First-principles data

Ti₄ZrN₆ (space group No. 63)
functional: r2SCAN meta-GGA
volume-normalized absorption cross section of a small nanosphere in water (400–700 nm): 7.9 μm²/μm³
volume-normalized absorption cross section of a small nanosphere in water (700–1350 nm): 14 μm²/μm³

V₄Ti₂C₃P₃ (space group No. 15)
functional: r2SCAN meta-GGA
volume-normalized absorption cross section of a small nanosphere in water (400–700 nm): 13 μm²/μm³
volume-normalized absorption cross section of a small nanosphere in water (700–1350 nm): 4.7 μm²/μm³

Pd₂MgLa (space group No. 59)
functional: r2SCAN meta-GGA
volume-normalized absorption cross section of a small nanosphere in water (400–700 nm): 23 μm²/μm³
volume-normalized absorption cross section of a small nanosphere in water (700–1350 nm): 4.9 μm²/μm³

Ni₂La₃Si₇ (space group No. 65)
functional: r2SCAN meta-GGA
volume-normalized absorption cross section of a small nanosphere in water (400–700 nm): 14 μm²/μm³
volume-normalized absorption cross section of a small nanosphere in water (700–1350 nm): 4.2 μm²/μm³

VWMo (space group Amm2)
functional: r2SCAN meta-GGA
volume-normalized absorption cross section of a small nanosphere in water (400–700 nm): 11 μm²/μm³
volume-normalized absorption cross section of a small nanosphere in water (700–1350 nm): 3.9 μm²/μm³

ordered Ba₀.₇₅Sr₀.₂₅Pd₂ (space group No. 160)
functional: r2SCAN meta-GGA
volume-normalized absorption cross section of a small nanosphere in water (400–700 nm): 15 μm²/μm³
volume-normalized absorption cross section of a small nanosphere in water (700–1350 nm): 3.7 μm²/μm³

Mn11Si5 (space group Pm-3m)
functional: r2SCAN meta-GGA
volume-normalized absorption cross section of a small nanosphere in water (400–700 nm): 8.5 μm²/μm³
volume-normalized absorption cross section of a small nanosphere in water (700–1350 nm): 5.4 μm²/μm³

SbP₂ (space group No. 12)
functional: r²SCAN+rVV10
volume-normalized absorption cross section of a small nanosphere in water (400–700 nm): 13 μm²/μm³
volume-normalized absorption cross section of a small nanosphere in water (700–1350 nm): 4.1 μm²/μm³

Ca2Zn2In (space group Cmmm)
functional: r2SCAN meta-GGA
volume-normalized absorption cross section of a small nanosphere in water (400–700 nm): 29 μm²/μm³
volume-normalized absorption cross section of a small nanosphere in water (700–1350 nm): 3.7 μm²/μm³

NiMoTiHf (space group No. 216)
functional: r2SCAN meta-GGA
volume-normalized absorption cross section of a small nanosphere in water (400–700 nm): 11 μm²/μm³
volume-normalized absorption cross section of a small nanosphere in water (700–1350 nm): 3.5 μm²/μm³

MgTi2Pt2CuZn2 (space group P-4m2)
functional: r2SCAN meta-GGA
volume-normalized absorption cross section of a small nanosphere in water (400–700 nm): 15 μm²/μm³
volume-normalized absorption cross section of a small nanosphere in water (700–1350 nm): 2.7 μm²/μm³

SnSc₄SbO (space group No. 63)
functional: r2SCAN meta-GGA
volume-normalized absorption cross section of a small nanosphere in water (400–700 nm): 16 μm²/μm³
volume-normalized absorption cross section of a small nanosphere in water (700–1350 nm): 8.6 μm²/μm³

Mo₃P (space group No. 121)
functional: r2SCAN meta-GGA
volume-normalized absorption cross section of a small nanosphere in water (400–700 nm): 9.7 μm²/μm³
volume-normalized absorption cross section of a small nanosphere in water (700–1350 nm): 2.9 μm²/μm³

RuNb₂B₂ (space group No. 71)
functional: r2SCAN meta-GGA
volume-normalized absorption cross section of a small nanosphere in water (400–700 nm): 12 μm²/μm³
volume-normalized absorption cross section of a small nanosphere in water (700–1350 nm): 4.6 μm²/μm³

Y2RhGe3 (space group Pmm2)
functional: r2SCAN meta-GGA
volume-normalized absorption cross section of a small nanosphere in water (400–700 nm): 17 μm²/μm³
volume-normalized absorption cross section of a small nanosphere in water (700–1350 nm): 5.1 μm²/μm³

AlAuNi₂ (space group No. 59)
functional: r2SCAN meta-GGA
volume-normalized absorption cross section of a small nanosphere in water (400–700 nm): 19 μm²/μm³
volume-normalized absorption cross section of a small nanosphere in water (700–1350 nm): 5.7 μm²/μm³